Relaxed structures from a DFT study of Rh(CH2CHCHCH2)Cp adsorbed on Rh(211) precovered with 1.7 (Cp) per nm²

They can include metastable forms and reference structures, such as a clean host or a free molecule. Learned potentials proposed many of the starting structures, and made any amorphous part.

A slab (C24H26Rh121), relaxed in rev-vdW-DF2 with the first 60 atoms held:
171
Lattice="13.4753 0 0 -2.6951 13.2031 0 0 0 25" pbc="T T F"
Rh 6.738 0 6
Rh -0.27 1.32 6
Rh 6.199 2.641 6
Rh -0.808 3.961 6
Rh 5.66 5.281 6
Rh -1.347 6.601 6
Rh 5.121 7.922 6
Rh -1.887 9.242 6
Rh 4.582 10.562 6
Rh -2.426 11.883 6
Rh 2.156 0.44 6.778
Rh 8.624 1.76 6.778
Rh 1.617 3.081 6.778
Rh 8.085 4.401 6.778
Rh 1.078 5.721 6.778
Rh 7.546 7.042 6.778
Rh 0.539 8.362 6.778
Rh 7.007 9.682 6.778
Rh 0 11.002 6.778
Rh 6.468 12.323 6.778
Rh 11.05 0.88 7.556
Rh 4.043 2.2 7.556
Rh 10.511 3.521 7.556
Rh 3.504 4.841 7.556
Rh 9.972 6.161 7.556
Rh 2.965 7.482 7.556
Rh 9.433 8.802 7.556
Rh 2.426 10.122 7.556
Rh 8.894 11.443 7.556
Rh 1.887 12.763 7.556
Rh 0 0 8.334
Rh 6.468 1.32 8.334
Rh -0.539 2.641 8.334
Rh 5.929 3.961 8.334
Rh -1.078 5.281 8.334
Rh 5.39 6.601 8.334
Rh -1.617 7.922 8.334
Rh 4.851 9.242 8.334
Rh -2.156 10.562 8.334
Rh 4.312 11.883 8.334
Rh 8.894 0.44 9.112
Rh 1.887 1.76 9.112
Rh 8.355 3.081 9.112
Rh 1.347 4.401 9.112
Rh 7.816 5.721 9.112
Rh 0.808 7.042 9.112
Rh 7.277 8.362 9.112
Rh 0.27 9.682 9.112
Rh 6.738 11.002 9.112
Rh -0.269 12.323 9.112
Rh 4.312 0.88 9.89
Rh 10.78 2.2 9.89
Rh 3.773 3.521 9.89
Rh 10.241 4.841 9.89
Rh 3.234 6.161 9.89
Rh 9.702 7.482 9.89
Rh 2.695 8.802 9.89
Rh 9.163 10.122 9.89
Rh 2.156 11.443 9.89
Rh 8.624 12.763 9.89
Rh 6.731 0.003 10.633
Rh 5.104 7.914 10.645
Rh 4.561 10.567 10.647
Rh 13.197 1.312 10.666
Rh 6.178 2.64 10.659
Rh 12.648 3.953 10.656
Rh 5.644 5.279 10.65
Rh 12.111 6.595 10.652
Rh 11.565 9.241 10.669
Rh 11.043 11.883 10.678
Rh 2.126 0.437 11.408
Rh 8.608 1.754 11.414
Rh 1.593 3.07 11.397
Rh 8.072 4.398 11.427
Rh 1.061 5.712 11.388
Rh 7.527 7.021 11.421
Rh 0.52 8.36 11.384
Rh 6.976 9.673 11.404
Rh -0.033 10.997 11.406
Rh 6.437 12.341 11.436
Rh 11.054 0.88 12.193
Rh 4.035 2.209 12.211
Rh 10.517 3.534 12.205
Rh 3.502 4.843 12.218
Rh 9.973 6.151 12.184
Rh 2.958 7.475 12.187
Rh 9.448 8.781 12.186
Rh 2.418 10.119 12.185
Rh 8.898 11.447 12.165
Rh 1.876 12.777 12.215
Rh 6.438 1.322 12.973
Rh 12.923 2.649 13.038
Rh 5.941 3.967 13.009
Rh -1.077 5.273 13.033
Rh 5.386 6.59 13.007
Rh -1.598 7.9 13.015
Rh 4.85 9.211 12.993
Rh 4.292 11.891 13.016
Rh 13.458 0.007 13.25
Rh 11.324 10.514 13.214
Rh 1.856 1.792 13.672
Rh 8.339 3.075 13.667
Rh 1.33 4.415 13.691
Rh 0.773 7.022 13.678
Rh 7.223 8.346 13.689
Rh 0.295 9.651 13.691
Rh 6.663 10.97 13.726
Rh -0.265 12.308 13.711
Rh 8.786 0.419 13.876
Rh 7.752 5.706 13.859
Rh 3.182 6.169 14.445
Rh 9.645 7.476 14.438
Rh 9.006 10.104 14.389
Rh 2.153 11.437 14.43
Rh 8.499 12.675 14.427
Rh 4.249 0.894 14.538
Rh 10.769 2.133 14.468
Rh 3.742 3.558 14.504
Rh 10.194 4.828 14.468
Rh 2.632 8.794 14.485
Rh 4.535 10.55 15.25
C -1.938 10.656 15.422
C -1.291 11.994 15.468
C -2.416 12.973 15.457
H 6.83 0.395 15.697
H -1.367 9.776 15.746
C 7.892 0.175 15.844
H 0.443 0.789 15.827
H 8.081 2.286 15.837
C 8.684 1.366 15.932
C 10.158 10.809 15.942
C 7.977 5.803 16.021
C 9.855 12.261 15.955
H -0.491 12.111 16.221
C 9.079 4.855 16.305
C 8.551 7.148 16.268
C 10.049 1.56 16.375
H 6.962 5.554 16.352
C 3.425 7.437 16.375
C 3.271 1.467 16.465
C 3.026 2.917 16.455
H 2.988 6.425 16.536
C 9.957 7.015 16.541
H 5.623 7.062 16.51
H 7.941 8.009 16.546
C 5.426 12.062 16.462
C 4.687 1.262 16.637
C 5.305 2.555 16.634
C 4.304 3.57 16.611
C 10.283 5.592 16.557
C 4.793 7.754 16.627
C 2.639 8.65 16.612
H 6.372 2.743 16.729
H 2.059 3.357 16.698
H 8.883 3.856 16.685
H 6.484 11.826 16.66
H 10.525 0.682 16.821
H 2.506 0.751 16.752
H 9.826 10.181 16.784
H 9.336 12.669 16.834
H 4.476 4.605 16.904
H 5.155 0.355 17.018
H 10.25 2.472 16.954
H 11.191 5.191 17.01
H 10.594 7.777 16.992
H 1.603 8.627 16.956
C 4.903 9.106 17.022
C 3.582 9.692 17.033
H 4.839 11.968 17.395
H 5.802 9.543 17.456
H 3.272 10.522 17.67

A slab (C24H26Rh121), relaxed in rev-vdW-DF2 with the first 60 atoms held:
171
Lattice="13.4753 0 0 -2.6951 13.2031 0 0 0 25" pbc="T T F"
Rh 6.738 0 6
Rh -0.27 1.32 6
Rh 6.199 2.641 6
Rh -0.808 3.961 6
Rh 5.66 5.281 6
Rh -1.347 6.601 6
Rh 5.121 7.922 6
Rh -1.887 9.242 6
Rh 4.582 10.562 6
Rh -2.426 11.883 6
Rh 2.156 0.44 6.778
Rh 8.624 1.76 6.778
Rh 1.617 3.081 6.778
Rh 8.085 4.401 6.778
Rh 1.078 5.721 6.778
Rh 7.546 7.042 6.778
Rh 0.539 8.362 6.778
Rh 7.007 9.682 6.778
Rh 0 11.002 6.778
Rh 6.468 12.323 6.778
Rh 11.05 0.88 7.556
Rh 4.043 2.2 7.556
Rh 10.511 3.521 7.556
Rh 3.504 4.841 7.556
Rh 9.972 6.161 7.556
Rh 2.965 7.482 7.556
Rh 9.433 8.802 7.556
Rh 2.426 10.122 7.556
Rh 8.894 11.443 7.556
Rh 1.887 12.763 7.556
Rh 0 0 8.334
Rh 6.468 1.32 8.334
Rh -0.539 2.641 8.334
Rh 5.929 3.961 8.334
Rh -1.078 5.281 8.334
Rh 5.39 6.601 8.334
Rh -1.617 7.922 8.334
Rh 4.851 9.242 8.334
Rh -2.156 10.562 8.334
Rh 4.312 11.883 8.334
Rh 8.894 0.44 9.112
Rh 1.887 1.76 9.112
Rh 8.355 3.081 9.112
Rh 1.347 4.401 9.112
Rh 7.816 5.721 9.112
Rh 0.808 7.042 9.112
Rh 7.277 8.362 9.112
Rh 0.27 9.682 9.112
Rh 6.738 11.002 9.112
Rh -0.269 12.323 9.112
Rh 4.312 0.88 9.89
Rh 10.78 2.2 9.89
Rh 3.773 3.521 9.89
Rh 10.241 4.841 9.89
Rh 3.234 6.161 9.89
Rh 9.702 7.482 9.89
Rh 2.695 8.802 9.89
Rh 9.163 10.122 9.89
Rh 2.156 11.443 9.89
Rh 8.624 12.763 9.89
Rh 6.722 0.004 10.635
Rh 6.183 2.64 10.65
Rh 12.106 6.595 10.646
Rh 5.105 7.914 10.633
Rh 11.563 9.24 10.645
Rh 4.562 10.566 10.649
Rh 13.193 1.321 10.658
Rh 12.647 3.946 10.662
Rh 5.643 5.277 10.655
Rh 11.034 11.887 10.654
Rh 2.132 0.449 11.423
Rh 8.618 1.752 11.413
Rh 1.594 3.068 11.426
Rh 8.078 4.386 11.411
Rh 1.06 5.708 11.399
Rh 7.531 7.042 11.411
Rh 0.518 8.357 11.39
Rh 6.979 9.682 11.419
Rh -0.019 11.005 11.399
Rh 6.443 12.333 11.445
Rh 11.03 0.861 12.238
Rh 4.04 2.212 12.191
Rh 10.519 3.526 12.227
Rh 3.514 4.838 12.211
Rh 9.975 6.15 12.195
Rh 2.974 7.48 12.188
Rh 9.439 8.796 12.227
Rh 2.425 10.113 12.179
Rh 8.875 11.435 12.21
Rh 1.884 12.776 12.202
Rh 13.459 0.01 12.998
Rh 6.445 1.328 12.956
Rh 5.94 3.962 13.031
Rh -1.065 5.275 12.986
Rh 5.407 6.614 13.012
Rh -1.594 7.931 12.994
Rh 4.865 9.215 13.002
Rh -2.139 10.557 12.989
Rh 4.302 11.884 13.009
Rh 12.919 2.63 13.057
Rh 8.344 3.121 13.694
Rh 1.329 4.433 13.685
Rh 7.789 5.717 13.691
Rh 0.793 7.043 13.678
Rh 7.301 8.354 13.726
Rh 0.264 9.673 13.698
Rh 6.696 10.975 13.747
Rh -0.281 12.291 13.679
Rh 1.822 1.747 13.837
Rh 8.794 0.422 13.875
Rh 3.219 6.19 14.447
Rh 2.118 11.417 14.417
Rh 4.239 0.856 14.475
Rh 10.711 2.152 14.502
Rh 3.713 3.525 14.464
Rh 9.747 7.446 14.469
Rh 2.622 8.792 14.504
Rh 9.179 10.113 14.497
Rh 8.617 12.723 14.517
Rh 10.261 4.835 14.552
Rh 4.502 10.567 15.242
H 6.573 0.547 15.424
H 7.771 2.409 15.643
C 7.6 0.307 15.743
C 8.398 1.496 15.812
H -0.616 5.798 15.819
C 1.983 1.792 15.996
C 11.791 5.884 16.017
H -1.702 12.061 16.017
C 11.085 7.157 16.125
C 10.731 11.81 16.211
C 3.074 0.83 16.292
H 0.954 1.576 16.301
C 2.561 3.129 16.262
C 3.746 7.269 16.328
H 11.647 8.08 16.256
C 9.709 1.79 16.359
H 5.977 7.069 16.366
C 10.233 10.484 16.379
C 9.67 12.748 16.407
H 1.942 3.985 16.536
C 10.97 4.845 16.549
C 9.735 6.861 16.549
C 5.097 7.697 16.515
C 4.932 12.245 16.486
C 4.272 1.563 16.583
C 3.956 2.989 16.572
H 3.429 6.226 16.564
C 2.877 8.421 16.6
H 10.87 9.635 16.598
C 8.807 10.565 16.583
C 8.457 11.987 16.588
H 0.197 13.009 16.62
H 12.507 0.597 16.653
C 9.649 5.397 16.675
H 10.196 1 16.931
H 9.733 2.746 16.888
H 11.331 3.878 16.89
C 5.111 9.049 16.927
H 1.871 8.304 17.011
C 3.749 9.526 17.011
H 8.191 9.795 17.047
H 5.154 1.155 17.078
H 4.58 3.741 17.056
H 8.786 4.878 17.089
H 9.064 7.536 17.084
H 5.844 12.031 17.053
H 7.558 12.358 17.067
H 4.057 12.211 17.158
H 5.988 9.56 17.32
H 3.404 10.297 17.701

A slab (C24H26Rh121), relaxed in rev-vdW-DF2 with the first 60 atoms held:
171
Lattice="13.4753 0 0 -2.6951 13.2031 0 0 0 25" pbc="T T F"
Rh 6.738 0 6
Rh -0.27 1.32 6
Rh 6.199 2.641 6
Rh -0.808 3.961 6
Rh 5.66 5.281 6
Rh -1.347 6.601 6
Rh 5.121 7.922 6
Rh -1.887 9.242 6
Rh 4.582 10.562 6
Rh -2.426 11.883 6
Rh 2.156 0.44 6.778
Rh 8.624 1.76 6.778
Rh 1.617 3.081 6.778
Rh 8.085 4.401 6.778
Rh 1.078 5.721 6.778
Rh 7.546 7.042 6.778
Rh 0.539 8.362 6.778
Rh 7.007 9.682 6.778
Rh 0 11.002 6.778
Rh 6.468 12.323 6.778
Rh 11.05 0.88 7.556
Rh 4.043 2.2 7.556
Rh 10.511 3.521 7.556
Rh 3.504 4.841 7.556
Rh 9.972 6.161 7.556
Rh 2.965 7.482 7.556
Rh 9.433 8.802 7.556
Rh 2.426 10.122 7.556
Rh 8.894 11.443 7.556
Rh 1.887 12.763 7.556
Rh 0 0 8.334
Rh 6.468 1.32 8.334
Rh -0.539 2.641 8.334
Rh 5.929 3.961 8.334
Rh -1.078 5.281 8.334
Rh 5.39 6.601 8.334
Rh -1.617 7.922 8.334
Rh 4.851 9.242 8.334
Rh -2.156 10.562 8.334
Rh 4.312 11.883 8.334
Rh 8.894 0.44 9.112
Rh 1.887 1.76 9.112
Rh 8.355 3.081 9.112
Rh 1.347 4.401 9.112
Rh 7.816 5.721 9.112
Rh 0.808 7.042 9.112
Rh 7.277 8.362 9.112
Rh 0.27 9.682 9.112
Rh 6.738 11.002 9.112
Rh -0.269 12.323 9.112
Rh 4.312 0.88 9.89
Rh 10.78 2.2 9.89
Rh 3.773 3.521 9.89
Rh 10.241 4.841 9.89
Rh 3.234 6.161 9.89
Rh 9.702 7.482 9.89
Rh 2.695 8.802 9.89
Rh 9.163 10.122 9.89
Rh 2.156 11.443 9.89
Rh 8.624 12.763 9.89
Rh 6.719 0.001 10.646
Rh 13.199 1.317 10.645
Rh 6.18 2.643 10.647
Rh 5.643 5.281 10.649
Rh 5.114 7.919 10.639
Rh 11.04 11.883 10.646
Rh 12.649 3.949 10.665
Rh 12.11 6.597 10.681
Rh 11.562 9.228 10.67
Rh 4.562 10.561 10.659
Rh 2.141 0.443 11.419
Rh 8.613 1.748 11.396
Rh 1.597 3.064 11.409
Rh 8.073 4.383 11.404
Rh 1.042 5.707 11.394
Rh 7.519 7.051 11.408
Rh 0.502 8.355 11.405
Rh 6.991 9.691 11.408
Rh -0.018 10.994 11.398
Rh 6.457 12.343 11.429
Rh 11.044 0.849 12.225
Rh 4.038 2.191 12.186
Rh 10.527 3.5 12.178
Rh 3.504 4.838 12.182
Rh 9.974 6.168 12.166
Rh 2.951 7.504 12.197
Rh 9.437 8.816 12.222
Rh 2.421 10.118 12.201
Rh 8.89 11.437 12.205
Rh 1.887 12.758 12.228
Rh 0.005 0.005 12.993
Rh 6.435 1.323 12.963
Rh 12.929 2.606 13.028
Rh 5.922 3.963 13.01
Rh 5.369 6.614 13.012
Rh 4.858 9.239 13.019
Rh -2.136 10.555 12.99
Rh 4.311 11.904 12.985
Rh 12.372 5.22 13.183
Rh 11.851 7.917 13.27
Rh 8.285 3.081 13.684
Rh 1.361 4.396 13.662
Rh 7.728 5.72 13.688
Rh 0.791 7.006 13.699
Rh 7.251 8.364 13.719
Rh 0.269 9.694 13.675
Rh 6.704 10.985 13.724
Rh -0.264 12.304 13.669
Rh 8.823 0.441 13.825
Rh 1.827 1.758 13.845
Rh 3.737 3.539 14.445
Rh 10.066 4.816 14.377
Rh 3.208 6.166 14.399
Rh 9.571 7.398 14.444
Rh 4.242 0.872 14.485
Rh 10.748 2.181 14.469
Rh 8.679 12.726 14.494
Rh 2.686 8.757 14.56
Rh 9.149 10.095 14.553
Rh 2.118 11.428 14.574
Rh 4.599 10.679 15.237
C -0.897 5.298 15.392
C -0.243 6.632 15.442
C -1.37 7.616 15.468
H 6.743 0.516 15.555
C 7.817 0.366 15.738
H 7.815 2.488 15.683
H -0.33 4.411 15.7
H -1.661 11.006 15.732
C 8.509 1.621 15.825
C 11.215 5.451 15.945
H -1.185 8.623 15.858
C 1.997 1.916 16.004
C 10.906 6.897 15.976
C 10.755 11.108 15.966
C 10.07 12.394 16.103
H 13.302 0.127 16.248
H 0.554 6.715 16.203
C 3.051 0.915 16.293
H 0.964 1.75 16.332
C 2.627 3.232 16.265
C 9.807 1.983 16.351
C 1.59 9.158 16.395
C 1.366 10.613 16.443
C 5.417 12.283 16.399
H 0.776 8.459 16.546
C 9.927 10.077 16.52
C 4.281 1.602 16.574
C 4.019 3.038 16.558
H 2.051 4.113 16.554
H 0.382 11.036 16.649
H 6.477 12.092 16.556
C 8.742 12.107 16.578
H 0.117 13.108 16.625
C 2.954 8.898 16.75
C 8.627 10.649 16.698
H 9.832 2.983 16.799
H 10.901 4.814 16.784
C 2.602 11.219 16.837
H 10.365 7.27 16.859
H 10.262 9.11 16.873
H 10.331 1.239 16.954
H 4.681 3.774 17.012
C 3.607 10.175 17.036
H 5.151 1.176 17.076
H 3.339 7.943 17.108
H 7.774 10.133 17.135
H 2.697 12.228 17.232
H 8.149 12.778 17.194
H 4.884 12.217 17.363
H 4.385 10.251 17.8

A slab (C24H26Rh121), relaxed in rev-vdW-DF2 with the first 60 atoms held:
171
Lattice="13.4753 0 0 -2.6951 13.2031 0 0 0 25" pbc="T T F"
Rh 6.738 0 6
Rh -0.27 1.32 6
Rh 6.199 2.641 6
Rh -0.808 3.961 6
Rh 5.66 5.281 6
Rh -1.347 6.601 6
Rh 5.121 7.922 6
Rh -1.887 9.242 6
Rh 4.582 10.562 6
Rh -2.426 11.883 6
Rh 2.156 0.44 6.778
Rh 8.624 1.76 6.778
Rh 1.617 3.081 6.778
Rh 8.085 4.401 6.778
Rh 1.078 5.721 6.778
Rh 7.546 7.042 6.778
Rh 0.539 8.362 6.778
Rh 7.007 9.682 6.778
Rh 0 11.002 6.778
Rh 6.468 12.323 6.778
Rh 11.05 0.88 7.556
Rh 4.043 2.2 7.556
Rh 10.511 3.521 7.556
Rh 3.504 4.841 7.556
Rh 9.972 6.161 7.556
Rh 2.965 7.482 7.556
Rh 9.433 8.802 7.556
Rh 2.426 10.122 7.556
Rh 8.894 11.443 7.556
Rh 1.887 12.763 7.556
Rh 0 0 8.334
Rh 6.468 1.32 8.334
Rh -0.539 2.641 8.334
Rh 5.929 3.961 8.334
Rh -1.078 5.281 8.334
Rh 5.39 6.601 8.334
Rh -1.617 7.922 8.334
Rh 4.851 9.242 8.334
Rh -2.156 10.562 8.334
Rh 4.312 11.883 8.334
Rh 8.894 0.44 9.112
Rh 1.887 1.76 9.112
Rh 8.355 3.081 9.112
Rh 1.347 4.401 9.112
Rh 7.816 5.721 9.112
Rh 0.808 7.042 9.112
Rh 7.277 8.362 9.112
Rh 0.27 9.682 9.112
Rh 6.738 11.002 9.112
Rh -0.269 12.323 9.112
Rh 4.312 0.88 9.89
Rh 10.78 2.2 9.89
Rh 3.773 3.521 9.89
Rh 10.241 4.841 9.89
Rh 3.234 6.161 9.89
Rh 9.702 7.482 9.89
Rh 2.695 8.802 9.89
Rh 9.163 10.122 9.89
Rh 2.156 11.443 9.89
Rh 8.624 12.763 9.89
Rh 6.718 0.001 10.647
Rh 13.199 1.317 10.645
Rh 6.18 2.643 10.647
Rh 5.643 5.281 10.649
Rh 5.114 7.919 10.639
Rh 11.04 11.883 10.646
Rh 12.649 3.949 10.665
Rh 12.11 6.597 10.681
Rh 11.562 9.228 10.671
Rh 4.562 10.561 10.659
Rh 2.141 0.443 11.42
Rh 8.613 1.748 11.396
Rh 1.597 3.065 11.409
Rh 8.072 4.383 11.404
Rh 1.042 5.707 11.394
Rh 7.518 7.051 11.407
Rh 0.502 8.355 11.406
Rh 6.991 9.691 11.408
Rh -0.018 10.994 11.399
Rh 6.457 12.343 11.429
Rh 11.044 0.849 12.224
Rh 4.037 2.191 12.186
Rh 10.527 3.5 12.177
Rh 3.503 4.839 12.182
Rh 9.974 6.169 12.166
Rh 2.951 7.505 12.197
Rh 9.437 8.816 12.222
Rh 2.421 10.118 12.202
Rh 8.89 11.437 12.204
Rh 1.886 12.758 12.229
Rh 0.004 0.005 12.993
Rh 6.434 1.323 12.962
Rh 12.928 2.606 13.027
Rh 5.921 3.963 13.01
Rh 5.368 6.614 13.012
Rh 4.858 9.24 13.02
Rh -2.137 10.555 12.99
Rh 4.31 11.904 12.985
Rh 12.371 5.221 13.182
Rh 11.851 7.917 13.271
Rh 8.284 3.082 13.684
Rh 1.361 4.396 13.662
Rh 7.728 5.72 13.688
Rh 0.792 7.006 13.699
Rh 7.251 8.364 13.719
Rh 0.269 9.695 13.676
Rh 6.704 10.986 13.724
Rh -0.266 12.305 13.669
Rh 8.823 0.442 13.821
Rh 1.826 1.757 13.846
Rh 3.736 3.54 14.445
Rh 10.066 4.817 14.377
Rh 3.208 6.167 14.399
Rh 9.571 7.399 14.444
Rh 4.241 0.873 14.485
Rh 10.748 2.182 14.469
Rh 8.677 12.726 14.494
Rh 2.687 8.759 14.56
Rh 9.147 10.096 14.553
Rh 2.114 11.429 14.578
Rh 4.598 10.685 15.237
C -0.898 5.297 15.39
C -0.243 6.629 15.441
H 6.739 0.537 15.543
C -1.368 7.616 15.469
C 7.813 0.382 15.731
H 7.818 2.504 15.68
H -0.332 4.409 15.698
H -1.669 10.998 15.736
C 8.509 1.635 15.822
C 11.214 5.451 15.945
H -1.182 8.622 15.86
C 1.996 1.912 16.005
C 10.907 6.897 15.976
C 10.746 11.102 15.969
C 10.065 12.39 16.104
H 13.3 0.121 16.25
H 0.555 6.71 16.202
C 3.055 0.915 16.294
H 0.965 1.742 16.334
C 2.621 3.231 16.264
C 9.807 1.989 16.351
C 1.593 9.153 16.397
C 1.345 10.604 16.439
C 5.401 12.299 16.397
C 9.915 10.074 16.524
C 4.282 1.608 16.575
C 4.013 3.043 16.558
H 2.041 4.11 16.551
H 0.792 8.441 16.555
H 0.353 11.013 16.637
H 6.46 12.107 16.566
C 8.736 12.107 16.578
H 0.126 13.109 16.63
C 8.617 10.649 16.698
H 9.836 2.989 16.8
H 10.9 4.814 16.784
C 2.962 8.918 16.751
C 2.57 11.234 16.829
H 10.366 7.27 16.859
H 10.247 9.105 16.879
H 10.326 1.242 16.954
H 4.673 3.782 17.013
C 3.593 10.206 17.033
H 5.155 1.187 17.075
H 3.364 7.971 17.113
H 7.761 10.136 17.132
H 2.647 12.244 17.226
H 8.143 12.779 17.193
H 4.859 12.243 17.356
H 4.361 10.298 17.806

A slab (C24H26Rh121), relaxed in rev-vdW-DF2 with the first 60 atoms held:
171
Lattice="13.4753 0 0 -2.6951 13.2031 0 0 0 30" pbc="T T F"
Rh 6.738 0 6
Rh -0.27 1.32 6
Rh 6.199 2.641 6
Rh -0.808 3.961 6
Rh 5.66 5.281 6
Rh -1.347 6.601 6
Rh 5.121 7.922 6
Rh -1.887 9.242 6
Rh 4.582 10.562 6
Rh -2.426 11.883 6
Rh 2.156 0.44 6.778
Rh 8.624 1.76 6.778
Rh 1.617 3.081 6.778
Rh 8.085 4.401 6.778
Rh 1.078 5.721 6.778
Rh 7.546 7.042 6.778
Rh 0.539 8.362 6.778
Rh 7.007 9.682 6.778
Rh 0 11.002 6.778
Rh 6.468 12.323 6.778
Rh 11.05 0.88 7.556
Rh 4.043 2.2 7.556
Rh 10.511 3.521 7.556
Rh 3.504 4.841 7.556
Rh 9.972 6.161 7.556
Rh 2.965 7.482 7.556
Rh 9.433 8.802 7.556
Rh 2.426 10.122 7.556
Rh 8.894 11.443 7.556
Rh 1.887 12.763 7.556
Rh 0 0 8.334
Rh 6.468 1.32 8.334
Rh -0.539 2.641 8.334
Rh 5.929 3.961 8.334
Rh -1.078 5.281 8.334
Rh 5.39 6.601 8.334
Rh -1.617 7.922 8.334
Rh 4.851 9.242 8.334
Rh -2.156 10.562 8.334
Rh 4.312 11.883 8.334
Rh 8.894 0.44 9.112
Rh 1.887 1.76 9.112
Rh 8.355 3.081 9.112
Rh 1.347 4.401 9.112
Rh 7.816 5.721 9.112
Rh 0.808 7.042 9.112
Rh 7.277 8.362 9.112
Rh 0.27 9.682 9.112
Rh 6.738 11.002 9.112
Rh -0.269 12.323 9.112
Rh 4.312 0.88 9.89
Rh 10.78 2.2 9.89
Rh 3.773 3.521 9.89
Rh 10.241 4.841 9.89
Rh 3.234 6.161 9.89
Rh 9.702 7.482 9.89
Rh 2.695 8.802 9.89
Rh 9.163 10.122 9.89
Rh 2.156 11.443 9.89
Rh 8.624 12.763 9.89
Rh 13.191 1.318 10.655
Rh 6.183 2.633 10.656
Rh 12.644 3.956 10.658
Rh 5.641 5.282 10.655
Rh 12.107 6.603 10.664
Rh 5.107 7.923 10.662
Rh 11.575 9.241 10.664
Rh 4.572 10.561 10.671
Rh 11.033 11.874 10.669
Rh 4.029 13.197 10.661
Rh 2.132 0.422 11.397
Rh 8.603 1.73 11.427
Rh 1.591 3.076 11.388
Rh 8.055 4.394 11.399
Rh 1.044 5.726 11.398
Rh 7.519 7.052 11.413
Rh 0.523 8.371 11.414
Rh 6.999 9.679 11.419
Rh -0.013 10.986 11.413
Rh 6.453 12.327 11.427
Rh 11.049 0.877 12.184
Rh 4.039 2.19 12.175
Rh 10.508 3.504 12.191
Rh 3.495 4.848 12.174
Rh 9.972 6.172 12.194
Rh 2.963 7.503 12.198
Rh 9.435 8.805 12.193
Rh 2.431 10.123 12.196
Rh 8.899 11.441 12.221
Rh 1.893 12.743 12.198
Rh 13.472 0.009 13.028
Rh 6.454 1.315 13.025
Rh -0.539 2.635 13.037
Rh 5.906 3.961 13.027
Rh 12.39 5.275 13.034
Rh 5.376 6.605 13.038
Rh -1.611 7.929 13.033
Rh 4.854 9.245 13.034
Rh -2.153 10.564 13.04
Rh 4.308 11.884 13.029
Rh 1.864 1.769 13.693
Rh 8.311 3.102 13.668
Rh 1.329 4.386 13.693
Rh 7.786 5.69 13.672
Rh 0.794 7.004 13.68
Rh 6.715 11.001 13.669
Rh -0.296 12.351 13.682
Rh 7.218 8.33 13.821
Rh 0.219 9.672 13.826
Rh 8.832 0.442 13.9
Rh 4.244 0.902 14.411
Rh 3.715 3.508 14.409
Rh 10.181 4.83 14.397
Rh 3.181 6.113 14.41
Rh 8.616 12.777 14.446
Rh 10.726 2.235 14.469
Rh 9.646 7.437 14.466
Rh 2.638 8.763 14.476
Rh 9.09 10.092 14.48
Rh 2.088 11.455 14.477
C 8.513 1.145 15.99
C 7.359 8.27 15.982
C 0.348 9.696 15.988
C 6.315 13.006 16.038
H 7.465 1.424 16.105
H 5.684 12.128 16.188
C 9.631 2.055 16.313
C 8.454 7.315 16.27
H 6.325 8.029 16.255
C 1.418 8.714 16.273
H -0.692 9.482 16.261
C 7.921 9.607 16.26
C 0.942 11.022 16.274
C 7.758 13.044 16.353
C 10.805 1.253 16.515
H 7.287 10.443 16.549
H 8.269 6.278 16.556
H 1.206 7.684 16.563
C 9.647 8.053 16.578
C 2.63 9.42 16.578
C 9.316 9.478 16.577
C 2.335 10.853 16.578
H 0.34 11.884 16.562
H 9.47 3.037 16.762
H 11.71 1.589 17.021
H 8.231 12.279 16.976
H 10.539 7.644 17.055
H 3.506 8.991 17.067
H 9.929 10.233 17.072
H 2.967 11.594 17.069
H 9.693 5.5 19.128
H 7.267 4.281 19.161
C 9.509 4.452 19.349
C 8.221 3.805 19.376
C 8.421 2.425 19.678
C 10.491 3.476 19.671
H 11.563 3.645 19.737
H 7.645 1.668 19.756
C 9.816 2.224 19.893
H 10.296 1.281 20.142
Rh 9.134 3.716 21.416
H 7.647 5.997 22.135
C 8.39 5.343 22.596
H 6.879 3.804 23.124
C 7.934 4.088 23.111
H 9.217 5.875 23.072
H 11.06 2.738 23.224
C 10.299 3.521 23.204
C 8.942 3.125 23.432
H 10.658 4.499 23.532
H 8.661 2.103 23.694
